First-principles data

Crystal; Symmetry; Functional; Remark; Result
V3PtB4; Pmmm; r²SCAN; -; "logarithmic volume derivative of the magnetic moment 4.44; bulk modulus (K) 271 GPa"
CuBa₃Sb₂O₉; #12; r²SCAN+U; -; size of the spin moment per copper atom with spin-orbit interaction included 0.75 μ_B
intermetallic Ta₃W₃Mo₂; #71; r²SCAN; -; "absorption cross section per unit volume of a small sphere in water from 400 to 700 nm 12 μm²/μm³; absorption cross section per unit volume of a small sphere in water from 700 to 1350 nm 4.3 μm²/μm³"
Al₂Rh₂Co₂MnTi; #115; r²SCAN; -; "mean Ti Bader volume 8.9 Å^3; mean Mn Bader volume 10.5 Å^3; mean Co Bader volume 14.7 Å^3; mean Rh Bader volume 21.4 Å^3; mean Al Bader volume 6.0 Å^3"
Mo3NiRh4; I4/mmm; r²SCAN; -; "elastic tensor component C11 388 GPa; elastic tensor component C12 232 GPa; elastic tensor component C13 219 GPa; elastic tensor component C33 414 GPa; elastic tensor component C44 161 GPa; elastic tensor component C66 203 GPa"
CaSb₂P; #99; r²SCAN+rVV10; -; DOS(E_F) 0.34 per eV per atom
intermetallic La₄Ga₂Sn₅; #10; r²SCAN; -; "mean Bader effective charge Q_B of La 1.40 e; mean Bader effective charge Q_B of Ga -0.78 e; mean Bader effective charge Q_B of Sn -0.81 e"
vanadium indium germanide V₆InGe; #200; r²SCAN; With all its spins parallel, the crystal lies 39 meV per spin above this order in r2SCAN, which is far less than in the model. So its spins don't follow the model, and none of these values can be relied on; mean atomic spin moment of vanadium including its induced spin density 1.63 μ_B